DFT results

| crystal | space group | case | method | remark | result |
|---|---|---|---|---|---|
| barium zirconium oxide Ba4Zr3O10 | I4/mmm | (100) facet, Ba4Zr3O10-terminated, with Ba4Zr3O10 beneath | DFT (r2SCAN) | - | filled surface states above valence top 0.70 eV; tensile surface stress averaged over directions 1.6 N/m |
| rubidium fluoroberyllate (Rb2BeF4) | Pnma | (001) facet, Rb-terminated, with 2 F beneath, from the bulk band edges | DFT (r2SCAN) | - | ionization potential 7.2 eV |
| double perovskite NaBa2ReO6(100) surface | - | NaReO4-terminated, with O beneath and, on the other side, O-terminated, with 2 Ba beneath | DFT (r2SCAN) | - | mean surface energy 0.96 J/m²; filled surface states above valence top 1.23 eV; mean tensile surface stress averaged over directions 0.2 N/m |
| potassium neodymium copper sulfide KNd2CuS4 | Cmcm | (001) facet, KCuS-terminated, with S beneath, from the bulk band edges | hybrid DFT (HSE06) | 4f levels left out | ionization potential 5.3 eV |
| Bi0.429Sb3.571GeTe7 | P-3m1 | random alloy | hybrid DFT (HSE06) | - | gaps to the conduction edge at other points (L) 0.74 eV; gaps to the conduction edge at other points (near k = (0.34, 0, 0.32)) 0.81 eV; gaps to the conduction edge at other points (near k = (0, 0.15, 0.13)) 0.95 eV |
| 2H-MoS2 | P63/mmc | Cl on S's site next to interstitial H | DFT (r2SCAN) | - | transition level above valence band (+2/0) 0.34 eV; transition level above valence band (0/-1) 0.89 eV |
| wurtzite AlN | P63mc | Hf on Al's site next to Hf on Al's site | hybrid DFT (HSE06) | - | binding energy (positive if they attract) (Fermi level at the valence band's top) -0.56 eV; binding energy (positive if they attract) (Fermi level at mid-gap) -0.56 eV; binding energy (positive if they attract) (Fermi level at the conduction band's bottom) 1.63 eV; binding energy (positive if they attract) (between neutral defects) 1.31 eV |
| Zn0.875Mg0.125GeP2 | I-42d | substitutionally disordered alloy | hybrid DFT (HSE06) | - | computed band gap with spin-orbit coupling 1.92 eV; computed least direct gap 2.05 eV; computed gap bowing -0.02 eV |
| ordered MgSnAs1.5P0.5 | C2 | P vacancy defect | r2SCAN+rVV10 with HSE06 band edges | - | emission width at 300 K (hole capture at charge -1) 0.24 eV |
| Cu(C4H4N2)(SCN) | P21 | N vacancy, site 2a at 0.13 0.93 0.42 | hybrid DFT (HSE06) | - | transition level above valence band (0/-1) 0.68 eV; transition level below conduction band (0/-1) 1.82 eV |
| indium gallium zinc oxide (InGaZnO4) | P2/m | pair made of Hf substituting for In and a Zn vacancy defect, ordered mixed crystal | hybrid DFT (HSE06) | - | binding energy (positive if they attract) (Fermi level at mid-gap) 0.92 eV; binding energy (positive if they attract) (Fermi level at the conduction band's bottom) 0.92 eV |
| Pb2Te3 | C2/c | Te vacancy, site 8f at 0.17 0.4 0.43 | r2SCAN+rVV10 with HSE06 band edges | further charges may be stable | transition level above valence band (0/-2) 0.78 eV; transition level below conduction band (0/-2) 0.04 eV |
| NbS4 | C2/c | (10-1) surface, ending in S over 2 S and S, from the bulk band edges | r2SCAN+rVV10 | - | electron affinity 3.8 eV |
| As2 O1 Sr4 | I4/mmm | As vacancy defect | r2SCAN+rVV10 with HSE06 band edges | further charges may be stable | emission width at 300 K (electron capture at charge +2) 0.37 eV |
| intermetallic CeGa2(10-10) surface | P6/mmm | terminated by a half-occupied layer of Ce, with Ga beneath | DFT (r2SCAN) | - | work function 2.6 eV |
| YF3 | - | Na migration by the interstitial mechanism, orthorhombic, charge +1 | DFT (r2SCAN) | this method missed its lab check | migration barrier (along [0 1 0]) 1.22 eV |